Relaxed structures from a DFT study of interstitial H near the interface of GeO2 on Ge(110)

They can include metastable forms and reference structures, such as a clean host or a free molecule. Learned potentials proposed many of the starting structures, and made any amorphous part.

A periodic cell (Ge127H5O71, net moment 1 μB), relaxed in r2SCAN:
203
Lattice="11.3532 0 0 0 12.0419 0 -0.2367 0.3268 27.2834" pbc="T T T"
Ge 8.43 6.103 0.724
Ge 7.179 3.953 0.825
Ge 2.601 6.159 0.785
Ge 2.636 10.074 0.83
Ge 8.349 10.125 0.811
Ge 1.32 0.142 0.913
Ge 7.01 0.127 0.9
Ge 8.614 1.94 0.922
Ge 1.33 4.049 0.944
Ge 2.752 2.085 0.974
Ge 1.162 8.13 1.05
Ge 7.037 8.097 1.049
Ge 4.205 6.101 2.737
Ge 5.666 4.082 2.814
Ge 9.814 6.096 2.832
Ge 4.148 10.091 2.832
Ge 5.557 0.07 2.866
Ge 4.201 2.104 2.908
Ge 9.95 2.078 2.944
Ge 11.285 4.129 2.946
Ge 9.762 10.135 2.859
Ge 11.293 12.071 2.94
Ge 5.611 8.102 3.009
Ge 11.176 8.131 3.042
Ge 2.801 6.094 4.809
Ge 1.381 0.059 4.911
Ge 6.996 0.08 4.865
Ge 2.778 2.095 4.906
Ge 8.433 2.085 4.871
Ge 1.371 4.106 4.915
Ge 7.017 4.098 4.869
Ge 8.425 6.103 4.877
Ge 1.355 8.093 4.938
Ge 2.78 10.094 4.875
Ge 8.411 10.125 4.896
Ge 7.011 8.107 5.002
Ge 5.599 0.091 6.876
Ge 4.181 2.094 6.912
Ge 9.875 2.091 6.865
Ge 5.61 4.095 6.881
Ge 11.291 4.106 6.905
Ge 4.196 6.103 6.858
Ge 9.865 6.101 6.889
Ge 11.288 8.101 6.926
Ge 4.198 10.109 6.882
Ge 9.869 10.111 6.875
Ge 11.288 12.12 6.894
Ge 5.609 8.104 6.995
Ge 7.058 12.128 8.844
Ge 2.752 2.094 8.898
Ge 8.472 2.097 8.869
Ge 1.349 4.114 8.914
Ge 7.052 4.101 8.872
Ge 2.778 6.108 8.87
Ge 8.473 6.107 8.927
Ge 1.351 8.099 8.918
Ge 2.762 10.114 8.869
Ge 8.462 10.108 8.891
Ge 1.342 12.121 8.904
Ge 7.046 8.098 8.989
Ge 5.612 4.099 10.85
Ge 4.233 10.104 10.825
Ge 5.62 12.126 10.815
Ge 4.202 2.092 10.859
Ge 9.9 2.126 10.867
Ge -0.054 4.135 10.928
Ge 4.198 6.097 10.885
Ge -0.034 8.114 10.941
Ge 9.885 10.097 10.887
Ge -0.07 12.123 10.912
Ge 9.848 6.124 10.984
Ge 5.626 8.099 11.007
Ge 7.15 12.131 12.713
Ge 2.779 2.077 12.844
Ge 8.45 2.136 12.824
Ge 1.357 4.084 12.937
Ge 6.937 4.105 12.898
Ge 2.797 6.099 12.906
Ge 1.464 8.148 12.902
Ge 2.921 10.146 12.856
Ge 8.476 10.075 12.883
Ge 1.418 12.081 12.864
Ge 8.367 6.115 12.999
Ge 6.97 8.144 13.11
Ge 5.861 0.27 14.72
Ge 4.194 2.043 14.827
Ge 9.863 1.952 14.806
Ge -0.022 8.084 14.838
Ge -0.063 12.009 14.805
Ge 11.188 4.018 14.888
Ge 5.462 4.147 14.902
Ge 9.912 6.099 14.922
Ge 9.886 10.038 14.864
Ge 4.376 10.367 14.859
Ge 4.138 6.233 14.979
Ge 5.513 8.244 15.221
O 3.088 10.68 16.033
O 7.011 0.4 16.119
O 6.823 4.02 16.058
H 9.003 10.024 16.113
O 3.085 1.632 16.168
O 2.981 6.201 16.337
O 0.84 4.088 16.363
O 0.807 8.152 16.419
O 0.755 11.961 16.388
O 9.129 6.41 16.506
Ge 8.472 1.255 16.675
Ge 2.457 12.141 16.737
O 6.131 8.128 16.905
H 6.324 11.436 17.219
Ge 2.037 7.308 17.299
O 5.603 10.866 17.565
O 11.153 1.938 17.773
Ge 6.978 3.762 17.777
O 9.216 12.082 17.751
O 8.062 2.421 17.93
Ge 0.258 3.598 17.935
O 2.986 8.545 18.075
Ge 9.193 5.871 18.163
Ge 6.107 9.335 18.205
O 2.763 12.198 18.443
O 5.467 3.28 18.508
O 10.282 4.565 18.496
O 7.603 5.205 18.525
O 1.304 6.365 18.576
Ge 10.432 0.72 18.812
O 7.737 9.331 18.85
O 1.57 3.625 19.07
O 9.531 7.18 19.279
O 3.852 5.355 19.417
O 0.138 11.489 19.366
Ge 2.115 5.19 19.599
O 5.108 9.107 19.623
Ge 3.397 8.875 19.744
Ge 1.82 11.668 19.805
Ge 4.842 4.019 19.956
Ge 8.299 8.176 20.028
O 9.935 1.64 20.195
O 6.961 7.138 20.441
O 2.433 10.163 20.415
O 3.704 3.075 20.854
O 3.182 7.619 20.924
O 6.188 4.403 20.992
O 1.956 0.826 21.06
O 1.559 5.411 21.235
O 7.563 0.723 21.348
O 4.722 0.499 21.544
O 8.81 9.016 21.483
Ge 6.725 5.923 21.642
Ge 3.377 1.594 21.692
Ge 9.047 1.581 21.668
Ge 2 6.921 21.987
O 8.729 3.23 22.066
O 0.566 7.895 22.187
O 6.297 10.404 22.217
Ge 6.241 12.155 22.306
O 5.387 6.538 22.598
O 8.139 5.75 22.672
Ge 7.745 9.576 22.773
O 10.057 0.994 22.962
O 0.01 10.522 23.022
O 2.917 1.978 23.327
Ge 8.707 4.275 23.443
O 2.706 6.496 23.529
Ge 0.241 8.898 23.575
O 8.555 10.793 23.701
O 7.256 8.306 23.843
Ge 10.133 11.513 23.78
O 6.323 0.774 23.93
Ge 5.775 7.413 24.043
O 4.669 4.086 24.131
O 10.279 4.504 24.163
O 10.139 8.349 24.421
Ge 3.191 3.22 24.502
O 7.52 3.786 24.64
O 4.447 8.428 24.585
O 1.569 8.744 24.735
O 1.815 4.272 24.752
H 3.936 12.129 24.902
Ge 2.049 7.059 25.037
O 0.263 2.121 25.175
Ge 0.153 3.877 25.247
Ge 6.021 4.534 25.152
O 6.183 6.258 25.288
Ge 5.394 12.142 25.277
O 0.457 6.367 25.488
O 10.527 11.645 25.464
O 5.989 10.509 25.624
Ge 10.441 7.428 25.888
O 3.533 2.364 26.015
Ge 4.743 9.353 26.056
Ge 10.888 1.064 26.387
H 4.394 2.634 26.393
O 9.079 6.497 26.432
O 3.083 6.744 26.405
O 3.361 10.27 26.599
O 5.807 0.968 26.745
O 9.34 1.843 26.756
O 5.715 4.005 26.793
H 9.002 10.426 26.859
O -0.166 4.194 26.95
O 10.913 8.531 27.159
O 5.367 8.279 27.256

A periodic cell (Ge127H5O71, charge -1), relaxed in r2SCAN:
203
Lattice="11.3532 0 0 0 12.0419 0 -0.2367 0.3268 27.2834" pbc="T T T"
Ge 2.706 2.075 0.7
H 4.484 4.22 0.673
Ge 1.296 0.1 0.849
Ge 7.352 3.944 0.751
Ge 8.514 6.12 0.753
Ge 2.542 6.219 0.788
Ge 1.292 4.084 0.887
Ge 2.655 10.059 0.855
Ge 8.374 10.11 0.851
Ge 7.04 0.101 0.989
Ge 8.656 1.906 1.038
Ge 7.068 8.072 1.079
Ge 1.127 8.168 1.055
Ge 5.284 4.165 2.058
Ge 4.178 2.09 2.705
Ge 4.132 6.21 2.752
Ge 5.582 0.101 2.916
Ge 11.325 4.112 2.95
Ge 9.857 6.091 2.876
Ge 4.172 10.133 2.855
Ge 9.803 10.14 2.88
Ge 0.001 12.069 2.944
Ge 10 2.053 3.031
Ge 5.619 8.139 3.023
Ge 11.198 8.132 3.076
Ge 6.853 4.099 4.608
Ge 2.826 2.114 4.796
Ge 1.434 0.07 4.915
Ge 7.041 0.125 4.896
Ge 8.415 2.18 4.903
Ge 1.408 4.116 4.914
Ge 8.393 6.015 4.88
Ge 2.825 6.116 4.856
Ge 2.812 10.1 4.899
Ge 8.426 10.145 4.9
Ge 1.381 8.106 4.967
Ge 7.066 8.094 4.991
Ge 4.23 2.132 6.836
Ge 5.711 4.103 6.805
Ge -0.039 0.098 6.886
Ge 5.621 0.108 6.878
Ge 9.891 2.103 6.862
Ge -0.039 4.112 6.899
Ge 4.254 6.086 6.876
Ge 9.875 6.104 6.866
Ge -0.056 8.105 6.937
Ge 4.242 10.112 6.892
Ge 9.896 10.126 6.872
Ge 5.648 8.104 6.982
Ge 2.784 2.104 8.832
Ge 7.08 12.141 8.845
Ge 8.498 2.109 8.873
Ge 1.377 4.121 8.905
Ge 7.062 4.102 8.862
Ge 2.815 6.11 8.872
Ge 8.498 6.1 8.916
Ge 1.379 8.099 8.919
Ge 2.791 10.114 8.87
Ge 8.483 10.119 8.884
Ge 1.375 12.128 8.889
Ge 7.078 8.098 8.982
Ge 4.221 2.096 10.818
Ge 4.255 10.103 10.833
Ge 5.64 12.128 10.81
Ge 9.924 2.129 10.868
Ge -0.027 4.136 10.925
Ge 5.639 4.099 10.854
Ge 4.224 6.095 10.894
Ge -0.012 8.109 10.94
Ge 9.911 10.099 10.876
Ge -0.045 12.126 10.9
Ge 9.869 6.121 10.976
Ge 5.653 8.099 11.003
Ge 7.172 12.132 12.705
Ge 2.795 2.07 12.809
Ge 8.476 2.136 12.828
Ge 1.379 4.08 12.94
Ge 6.955 4.1 12.914
Ge 2.822 6.094 12.917
Ge 1.475 8.136 12.911
Ge 2.925 10.142 12.858
Ge 8.506 10.077 12.874
Ge 1.428 12.079 12.861
Ge 8.39 6.109 12.997
Ge 6.998 8.145 13.105
Ge 5.875 0.26 14.703
Ge 4.204 2.03 14.797
Ge 9.883 1.952 14.814
Ge -0.014 8.067 14.849
Ge -0.04 12.006 14.816
Ge 11.216 4.011 14.902
Ge 5.471 4.128 14.918
Ge 9.917 6.081 14.934
Ge 9.907 10.032 14.862
Ge 4.379 10.367 14.855
Ge 4.164 6.229 14.991
Ge 5.531 8.25 15.209
O 7.038 0.37 16.095
O 3.095 1.624 16.142
O 6.779 3.918 16.121
H 9.009 10.005 16.099
O 3.126 10.675 16.072
O 0.855 4.071 16.389
O 3.024 6.211 16.367
O 0.815 8.128 16.432
O 0.786 11.952 16.398
O 9.09 6.348 16.507
Ge 8.487 1.233 16.67
Ge 2.487 12.143 16.757
O 6.132 8.154 16.901
H 6.337 11.452 17.204
Ge 2.05 7.299 17.319
O 5.618 10.906 17.592
O 9.265 12.021 17.678
O 11.152 1.916 17.786
Ge 6.935 3.667 17.842
O 8.037 2.334 17.972
Ge 0.26 3.573 17.955
O 2.955 8.559 18.108
Ge 9.154 5.813 18.166
Ge 6.11 9.361 18.2
O 10.272 4.531 18.499
O 7.577 5.127 18.546
O 2.8 12.251 18.463
O 5.441 3.173 18.604
O 1.323 6.331 18.579
Ge 10.471 0.627 18.766
O 7.744 9.337 18.838
O 1.557 3.599 19.109
O 9.478 7.133 19.274
O 0.226 11.442 19.317
O 3.856 5.281 19.476
Ge 2.113 5.165 19.628
O 5.111 9.125 19.615
Ge 3.406 8.886 19.766
Ge 1.877 11.703 19.837
Ge 4.822 3.937 20.048
Ge 8.254 8.15 20.009
O 9.895 1.413 20.182
O 6.87 7.147 20.368
O 2.502 10.204 20.456
O 3.185 7.614 20.929
O 3.695 3.073 21.039
O 6.223 4.366 20.991
O 1.943 0.848 21.112
O 1.528 5.425 21.245
O 7.427 0.963 21.453
O 8.753 8.975 21.475
Ge 9.031 1.622 21.643
Ge 6.72 5.925 21.58
O 4.649 0.492 21.744
O 9.085 3.341 21.843
Ge 3.316 1.598 21.886
Ge 1.987 6.931 21.992
O 0.566 7.936 22.147
O 6.304 10.459 22.194
Ge 6.221 12.202 22.426
O 8.238 5.838 22.463
O 5.39 6.454 22.594
Ge 7.696 9.553 22.766
O 9.95 1.03 23
O -0.027 10.571 22.957
Ge 8.748 4.334 23.221
O 2.794 1.907 23.521
O 2.662 6.494 23.541
Ge 0.24 8.954 23.525
O 8.517 10.777 23.67
Ge 10.08 11.521 23.75
O 7.211 8.269 23.825
O 7.328 3.698 24.01
O 6.323 0.755 24.069
Ge 5.77 7.311 24.058
O 10.154 4.583 24.227
O 4.51 3.911 24.331
O 10.142 8.43 24.389
O 4.452 8.338 24.598
O 1.587 8.819 24.661
Ge 3.027 3.101 24.787
O 1.715 4.271 24.842
Ge 6.051 4.358 25.012
Ge 2.041 7.137 25.036
H 3.899 12.203 25.029
O 0.138 2.148 25.194
O 6.189 6.092 25.233
Ge 0.032 3.902 25.275
O 10.479 11.625 25.431
Ge 5.358 12.128 25.393
O 0.445 6.471 25.492
O 5.951 10.47 25.596
Ge 10.441 7.543 25.88
Ge 4.762 9.275 26.065
O 3.212 2.301 26.334
Ge 10.817 1.027 26.385
O 9.072 6.634 26.424
O 3.055 6.85 26.424
O 6.287 3.677 26.568
O 3.379 10.174 26.631
O 9.295 1.81 26.812
O 5.728 0.853 26.909
H 9.001 10.437 26.88
O 11.065 4.287 26.963
O 10.914 8.67 27.131
O 5.479 8.187 27.198

A periodic cell (Ge127H5O71, charge +1), relaxed in r2SCAN:
203
Lattice="11.3532 0 0 0 12.0419 0 -0.2367 0.3268 27.2834" pbc="T T T"
Ge 8.436 6.135 0.677
Ge 1.314 0.11 0.831
Ge 2.607 6.208 0.759
Ge 2.634 10.057 0.803
Ge 8.412 10.112 0.762
Ge 2.657 2.143 0.889
Ge 7.236 3.968 0.85
Ge 1.268 4.148 0.921
Ge 7.143 0.121 0.978
Ge 8.697 1.975 0.987
Ge 1.132 8.144 1.03
Ge 7.031 8.126 0.999
Ge 4.209 6.128 2.716
Ge 5.571 0.065 2.836
Ge 4.241 2.123 2.784
Ge 5.683 4.119 2.792
Ge 9.811 6.109 2.807
Ge 4.152 10.095 2.803
Ge 9.805 10.148 2.823
Ge -0.008 0.052 2.919
Ge 10.01 2.099 2.994
Ge 11.305 4.161 2.973
Ge 5.632 8.121 2.977
Ge 11.19 8.131 3.04
Ge 7.003 0.091 4.849
Ge 2.788 2.109 4.811
Ge 2.83 6.118 4.805
Ge 1.41 0.063 4.898
Ge 8.442 2.095 4.875
Ge 1.403 4.135 4.919
Ge 7.028 4.109 4.859
Ge 8.436 6.113 4.859
Ge 1.371 8.103 4.932
Ge 2.804 10.1 4.862
Ge 8.436 10.147 4.859
Ge 7.033 8.125 4.972
Ge 4.196 2.104 6.839
Ge -0.051 0.092 6.877
Ge 5.61 0.097 6.859
Ge 9.886 2.101 6.867
Ge -0.049 4.115 6.9
Ge 5.622 4.107 6.87
Ge 4.221 6.122 6.852
Ge 9.876 6.11 6.875
Ge -0.055 8.112 6.916
Ge 4.213 10.113 6.874
Ge 9.881 10.124 6.853
Ge 5.637 8.12 6.977
Ge 2.761 2.103 8.841
Ge 7.066 12.135 8.833
Ge 8.481 2.103 8.871
Ge 1.363 4.125 8.907
Ge 7.06 4.105 8.869
Ge 2.792 6.119 8.861
Ge 8.483 6.111 8.916
Ge 1.359 8.106 8.912
Ge 2.772 10.119 8.862
Ge 8.473 10.118 8.872
Ge 1.355 12.129 8.888
Ge 7.061 8.106 8.979
Ge 4.209 2.095 10.818
Ge 4.235 10.107 10.828
Ge 5.624 12.127 10.801
Ge 9.91 2.131 10.868
Ge -0.043 4.139 10.924
Ge 5.619 4.103 10.85
Ge 4.207 6.103 10.88
Ge -0.03 8.116 10.936
Ge 9.893 10.102 10.871
Ge -0.063 12.127 10.899
Ge 9.855 6.124 10.979
Ge 5.635 8.105 10.998
Ge 7.154 12.134 12.7
Ge 2.779 2.073 12.808
Ge 8.458 2.137 12.827
Ge 1.366 4.085 12.936
Ge 6.941 4.102 12.909
Ge 2.804 6.103 12.902
Ge 1.458 8.144 12.906
Ge 2.916 10.145 12.862
Ge 8.483 10.079 12.867
Ge 1.417 12.081 12.855
Ge 8.371 6.114 12.997
Ge 6.977 8.147 13.103
Ge 5.862 0.265 14.706
Ge 4.186 2.031 14.8
Ge 9.867 1.955 14.815
Ge -0.034 8.076 14.847
Ge -0.061 12.01 14.805
Ge 11.197 4.016 14.894
Ge 5.447 4.134 14.911
Ge 9.902 6.087 14.936
Ge 9.886 10.04 14.855
Ge 4.374 10.369 14.868
Ge 4.144 6.232 14.978
Ge 5.518 8.248 15.219
O 7.026 0.384 16.09
O 3.066 1.627 16.131
O 6.756 3.954 16.111
H 8.987 10.029 16.091
O 3.114 10.681 16.069
O 2.981 6.195 16.329
O 0.839 4.084 16.373
O 0.807 8.143 16.42
O 0.762 11.935 16.382
O 9.083 6.358 16.508
Ge 8.47 1.245 16.677
Ge 2.458 12.146 16.748
O 6.148 8.141 16.895
H 6.346 11.438 17.204
Ge 2.035 7.293 17.299
O 5.626 10.881 17.572
O 9.225 12.058 17.732
O 11.148 1.917 17.753
Ge 6.922 3.698 17.831
Ge 0.245 3.577 17.938
O 8.033 2.376 17.954
O 2.982 8.528 18.075
Ge 9.146 5.818 18.168
Ge 6.119 9.345 18.201
O 10.257 4.53 18.491
O 2.751 12.249 18.457
O 5.441 3.184 18.607
O 7.56 5.152 18.551
O 1.305 6.339 18.568
Ge 10.439 0.693 18.796
O 7.742 9.312 18.865
O 1.545 3.597 19.09
O 9.478 7.118 19.297
O 0.155 11.479 19.365
O 3.839 5.287 19.46
Ge 2.096 5.164 19.605
O 5.109 9.117 19.609
Ge 3.403 8.877 19.737
Ge 1.831 11.681 19.823
Ge 4.805 3.95 20.038
Ge 8.264 8.136 20.039
O 9.949 1.612 20.183
O 2.449 10.169 20.41
O 6.888 7.139 20.456
O 3.203 7.615 20.92
O 3.682 3.07 21.028
O 6.168 4.371 21.04
O 1.938 0.809 21.116
O 1.533 5.418 21.234
O 7.537 0.713 21.294
O 8.788 8.937 21.513
O 4.683 0.465 21.612
Ge 9.016 1.57 21.626
Ge 6.691 5.91 21.645
Ge 3.346 1.553 21.806
O 8.739 3.237 22.004
Ge 2.002 6.926 21.965
O 0.576 7.916 22.153
O 6.304 10.378 22.186
Ge 6.251 12.137 22.311
O 8.13 5.763 22.648
O 5.372 6.454 22.673
Ge 7.72 9.535 22.783
O 9.991 1.007 22.964
O 0.001 10.545 22.998
Ge 8.69 4.273 23.378
O 2.818 1.902 23.467
O 2.69 6.49 23.517
Ge 0.233 8.916 23.533
O 8.549 10.742 23.705
Ge 10.096 11.511 23.743
O 6.363 0.745 23.913
O 7.222 8.289 23.894
O 10.238 4.52 24.147
Ge 5.746 7.389 24.085
O 4.608 3.896 24.268
O 10.131 8.36 24.38
Ge 3.071 3.158 24.619
O 7.492 3.766 24.566
O 4.439 8.442 24.587
O 1.541 8.752 24.717
O 1.777 4.298 24.813
Ge 2.039 7.078 25.013
Ge 6.012 4.483 25.129
Ge 5.083 12.272 25.127
O 0.283 2.185 25.222
Ge 0.087 3.943 25.266
O 6.084 6.199 25.345
O 10.503 11.67 25.428
O 0.443 6.374 25.468
O 5.888 10.689 25.668
Ge 10.427 7.445 25.844
Ge 4.743 9.441 26.015
Ge 10.862 1.073 26.353
O 3.385 2.657 26.424
O 9.054 6.517 26.375
O 3.073 6.729 26.378
O 3.262 10.205 26.546
O 6.026 1.056 26.721
H 6.092 2.032 26.665
H 4.267 3.055 26.652
O 9.345 1.882 26.771
O 5.812 3.82 26.769
H 9.035 10.458 26.792
O 11.096 4.269 26.965
O 10.88 8.525 27.145
O 5.375 8.341 27.205

A periodic cell (Ge127H5O71, net moment 1 μB), relaxed in r2SCAN:
203
Lattice="11.3532 0 0 0 12.0419 0 -0.2367 0.3268 27.2834" pbc="T T T"
Ge 8.423 6.12 0.753
Ge 2.605 6.167 0.785
Ge 2.636 10.085 0.795
Ge 8.385 10.122 0.826
Ge 1.324 0.152 0.866
Ge 7.216 3.966 0.901
Ge 7.082 0.13 0.976
Ge 8.649 1.963 0.985
Ge 2.744 2.128 0.989
Ge 1.295 4.087 0.955
Ge 1.17 8.138 1.044
Ge 7.025 8.12 1.027
Ge 4.216 6.108 2.741
Ge 9.832 6.122 2.845
Ge 4.149 10.1 2.815
Ge -0.019 0.053 2.928
Ge 5.576 0.065 2.886
Ge 4.24 2.113 2.912
Ge 5.692 4.102 2.855
Ge 9.807 10.147 2.86
Ge 9.991 2.1 2.984
Ge 11.303 4.157 2.981
Ge 5.617 8.117 2.997
Ge 11.213 8.143 3.054
Ge 2.83 6.111 4.82
Ge 1.405 0.064 4.911
Ge 7.016 0.086 4.879
Ge 2.791 2.107 4.893
Ge 8.454 2.093 4.889
Ge 1.397 4.129 4.937
Ge 7.045 4.111 4.893
Ge 8.448 6.118 4.888
Ge 1.382 8.105 4.95
Ge 2.805 10.103 4.873
Ge 8.442 10.14 4.893
Ge 7.034 8.123 4.987
Ge -0.043 0.087 6.891
Ge 5.623 0.099 6.883
Ge 4.204 2.103 6.897
Ge 9.899 2.099 6.876
Ge -0.042 4.116 6.919
Ge 5.633 4.106 6.886
Ge 4.227 6.118 6.862
Ge 9.888 6.114 6.899
Ge -0.043 8.112 6.93
Ge 4.224 10.116 6.878
Ge 9.89 10.119 6.879
Ge 5.643 8.118 6.991
Ge 7.082 12.137 8.849
Ge 2.773 2.102 8.888
Ge 8.498 2.103 8.877
Ge 1.374 4.125 8.925
Ge 7.08 4.106 8.864
Ge 2.802 6.119 8.869
Ge 8.498 6.114 8.935
Ge 1.375 8.108 8.915
Ge 2.788 10.119 8.863
Ge 8.486 10.118 8.896
Ge 1.368 12.126 8.896
Ge 7.072 8.106 8.993
Ge 5.63 4.104 10.82
Ge 4.259 10.109 10.819
Ge 5.645 12.129 10.814
Ge 4.225 2.095 10.856
Ge 9.929 2.127 10.871
Ge -0.03 4.139 10.941
Ge 4.221 6.101 10.881
Ge -0.009 8.118 10.935
Ge 9.912 10.103 10.891
Ge -0.039 12.129 10.907
Ge 9.874 6.13 10.994
Ge 5.651 8.103 11.012
Ge 7.173 12.124 12.71
Ge 8.468 2.134 12.818
Ge 6.97 4.105 12.843
Ge 2.944 10.154 12.845
Ge 2.816 2.091 12.86
Ge 2.819 6.098 12.901
Ge 1.5 8.155 12.882
Ge 8.505 10.071 12.89
Ge 1.446 12.096 12.862
Ge 1.377 4.084 12.954
Ge 8.396 6.113 13.013
Ge 6.993 8.142 13.121
Ge 5.871 0.254 14.707
Ge 9.853 1.953 14.816
Ge 4.244 2.051 14.847
Ge 5.535 4.16 14.849
Ge 0.026 8.082 14.815
Ge -0.053 12.025 14.791
Ge 11.21 3.998 14.916
Ge 9.965 6.103 14.93
Ge 9.926 10.033 14.867
Ge 4.387 10.357 14.853
Ge 4.17 6.21 14.965
Ge 5.519 8.234 15.232
O 7.009 4.145 15.888
O 3.083 10.672 16.008
O 7.014 0.373 16.105
H 9.052 10.018 16.122
O 3.156 1.623 16.199
O 3.02 6.119 16.328
O 0.857 4.01 16.397
O 0.881 8.12 16.383
O 0.773 12.018 16.366
O 9.292 6.518 16.543
Ge 8.438 1.27 16.683
Ge 2.476 12.138 16.728
O 6.118 8.103 16.919
H 6.338 11.395 17.223
Ge 2.072 7.235 17.276
Ge 7.045 3.912 17.62
O 5.61 10.835 17.569
O 11.075 1.911 17.82
O 9.134 12.09 17.776
O 7.962 2.462 17.895
Ge 0.244 3.549 17.967
O 5.407 3.686 18.132
O 3.036 8.449 18.063
Ge 9.284 5.931 18.184
Ge 6.089 9.303 18.229
O 2.731 12.123 18.436
O 10.296 4.563 18.509
O 7.672 5.294 18.456
O 1.296 6.296 18.53
Ge 10.348 0.696 18.856
O 7.711 9.269 18.886
O 1.523 3.564 19.145
O 9.559 7.191 19.366
O 0.063 11.459 19.366
O 5.075 9.11 19.646
Ge 2.011 5.154 19.657
O 3.747 5.234 19.676
Ge 3.366 8.832 19.74
Ge 4.853 3.897 19.772
Ge 1.755 11.617 19.783
O 4.176 2.357 20.15
Ge 8.256 8.124 20.085
O 9.8 1.597 20.227
O 2.342 10.091 20.367
O 6.918 7.071 20.46
O 6.134 4.304 20.897
O 3.132 7.579 20.919
O 1.919 0.773 21.028
O 1.352 5.464 21.231
O 7.372 0.772 21.354
Ge 3.364 1.625 21.503
O 8.737 8.984 21.534
Ge 6.631 5.814 21.616
Ge 8.901 1.554 21.697
Ge 1.928 6.924 21.986
O 4.474 0.408 22.097
O 8.659 3.203 22.128
O 0.536 7.949 22.196
O 6.254 10.4 22.267
Ge 6.158 12.147 22.419
O 2.809 2.856 22.59
O 5.302 6.419 22.595
O 8.017 5.684 22.694
Ge 7.669 9.527 22.828
O 9.91 0.926 22.969
O -0.023 10.529 23.089
Ge 8.634 4.251 23.504
O 2.645 6.464 23.513
Ge 0.214 8.898 23.615
O 8.515 10.676 23.808
Ge 10.05 11.476 23.821
O 7.166 8.23 23.857
O 6.468 0.757 24.021
Ge 5.696 7.312 24.034
O 10.208 4.547 24.198
O 4.621 3.846 24.319
Ge 3.017 3.046 24.368
O 10.113 8.318 24.443
O 4.404 8.388 24.566
O 7.494 3.76 24.744
O 1.796 4.285 24.847
O 1.53 8.691 24.779
H 3.99 0.417 25.036
Ge 2.018 6.998 25.041
O 0.177 2.166 25.136
Ge 5.952 4.442 25.238
Ge 0.114 3.936 25.266
O 6.065 6.18 25.307
Ge 5.453 12.24 25.348
O 0.423 6.326 25.529
O 10.48 11.664 25.493
O 5.921 10.549 25.579
Ge 10.416 7.408 25.909
Ge 4.713 9.36 26.001
Ge 10.86 1.103 26.369
O 3.072 6.731 26.406
O 9.049 6.488 26.453
O 3.333 10.283 26.553
O 3.462 2.501 26.739
O 5.923 1.002 26.822
O 9.316 1.851 26.794
H 4.351 2.887 26.9
O 5.719 4.009 26.923
H 9.024 10.437 26.864
O -0.216 4.17 26.992
O 5.362 8.325 27.229
O 10.891 8.504 27.187
